r²SCAN + transition-state theory run on missing oxygen atom in amorphous In-Ga-Zn oxide with In, Ga and Zn in the atomic ratio 3:2:1, 174-atom sample no. 3 (remark: a learned potential made the glass; not checked against measurements; corrected for the glass's own relaxation) finished: log10 of the defect diffusion coefficient in cm²/s for charge state +2 at 100 °C = -15.8, log10 of the defect diffusion coefficient in cm²/s for charge state +2 at 200 °C = -13.0, log10 of the defect diffusion coefficient in cm²/s for charge state +2 at 300 °C = -11.1, log10 of the defect diffusion coefficient in cm²/s for charge state +2 at 400 °C = -9.9
HSE06 (relaxed in HSE06) + transition-state theory with r²SCAN prefactors run on H_i in amorphous InGaZnO4 with a low mass density of 4.75 g/cm³, 168-atom sample no. 1 (remark: a learned potential made the glass; the activation energy is too high, to judge by measurements) finished: base-10 logarithm of the defect diffusivity in cm²/s at 100 °C, Fermi energy at the conduction band edge, with trapping at charge -1 = -16.0, base-10 logarithm of the defect diffusivity in cm²/s at 200 °C, Fermi energy at the conduction band edge, with trapping at charge -1 = -13.1, base-10 logarithm of the defect diffusivity in cm²/s at 300 °C, Fermi energy at the conduction band edge, with trapping at charge -1 = -11.1, base-10 logarithm of the defect diffusivity in cm²/s at 400 °C, Fermi energy at the conduction band edge, with trapping at charge -1 = -9.8
HSE06 + transition-state theory with r²SCAN prefactors run on interstitial H in non-crystalline In-Zn oxide of metal ratio In:Zn = 2:1, 168-atom sample no. 6 (remark: a learned potential made the glass; the activation energy is too high, to judge by measurements) finished: log10 of the defect diffusion coefficient in cm²/s for charge state +1 at 100 °C = -15.2, log10 of the defect diffusion coefficient in cm²/s for charge state +1 at 200 °C = -12.4, log10 of the defect diffusion coefficient in cm²/s for charge state +1 at 300 °C = -10.6, log10 of the defect diffusion coefficient in cm²/s for charge state +1 at 400 °C = -9.3
HISS + transition-state theory with r²SCAN prefactors run on an O vacancy in amorphous Ga-Zn oxide (Ga:Zn = 1:5), 150-atom sample no. 7 (remark: a learned potential made the glass; not checked against measurements; corrected for the glass's own relaxation) finished: base-10 logarithm of the defect diffusivity in cm²/s at 100 °C, Fermi energy at the conduction band edge, with trapping at charge 0 = -27.1, base-10 logarithm of the defect diffusivity in cm²/s at 200 °C, Fermi energy at the conduction band edge, with trapping at charge 0 = -21.7, base-10 logarithm of the defect diffusivity in cm²/s at 300 °C, Fermi energy at the conduction band edge, with trapping at charge 0 = -18.2, base-10 logarithm of the defect diffusivity in cm²/s at 400 °C, Fermi energy at the conduction band edge, with trapping at charge 0 = -15.7
HISS + transition-state theory with r²SCAN prefactors run on amorphous indium gallium zinc oxide (In:Ga:Zn = 1:4:1 in atomic ratio) with interstitial hydrogen, 174-atom sample no. 4 (remark: a learned potential made the glass; the activation energy is too high, to judge by measurements) finished: log10 of the defect diffusion coefficient in cm²/s for charge state +1 at 100 °C = -24.4, log10 of the defect diffusion coefficient in cm²/s for charge state +1 at 200 °C = -19.7, log10 of the defect diffusion coefficient in cm²/s for charge state +1 at 300 °C = -16.7, log10 of the defect diffusion coefficient in cm²/s for charge state +1 at 400 °C = -14.6
r²SCAN + transition-state theory run on amorphous indium gallium zinc oxide (In:Ga:Zn = 1:1:2 in atomic ratio) with interstitial hydrogen, 162-atom sample no. 4 (remark: a learned potential made the glass; the activation energy is too high, to judge by measurements) finished: base-10 logarithm of the defect diffusivity in cm²/s at 400 °C, Fermi energy at the conduction band edge, with trapping at charge -1 = -11.9
HSE06 + transition-state theory with r²SCAN prefactors run on amorphous indium gallium zinc oxide (In:Ga:Zn = 1:3:6 in atomic ratio) with interstitial hydrogen, 154-atom sample no. 1 (remark: a learned potential made the glass; the activation energy is too high, to judge by measurements) finished: log10 of the defect diffusion coefficient in cm²/s for charge state +1 at 100 °C = -17.6, log10 of the defect diffusion coefficient in cm²/s for charge state +1 at 200 °C = -14.1, log10 of the defect diffusion coefficient in cm²/s for charge state +1 at 300 °C = -11.9, log10 of the defect diffusion coefficient in cm²/s for charge state +1 at 400 °C = -10.4
r²SCAN + transition-state theory run on missing oxygen atom in amorphous In-Ga-Zn oxide with In, Ga and Zn in the atomic ratio 1:3:2, 168-atom sample no. 3 (remark: a learned potential made the glass; not checked against measurements) finished: base-10 logarithm of the defect diffusivity in cm²/s at 100 °C, Fermi energy at the conduction band edge, with trapping at charge 0 = -20.3, base-10 logarithm of the defect diffusivity in cm²/s at 200 °C, Fermi energy at the conduction band edge, with trapping at charge 0 = -16.4, base-10 logarithm of the defect diffusivity in cm²/s at 300 °C, Fermi energy at the conduction band edge, with trapping at charge 0 = -13.9, base-10 logarithm of the defect diffusivity in cm²/s at 400 °C, Fermi energy at the conduction band edge, with trapping at charge 0 = -12.2